{"formula": "Ti2V(01-11) surface", "sg": "#164", "xc": "r²SCAN+D4", "surface energy [J/m2]": 2.10}
{"formula": "LiAu6Sn9", "sg": "P3m1", "case": "(01-11) surface", "xc": "r2SCAN", "surface energy [J/m2]": 0.51}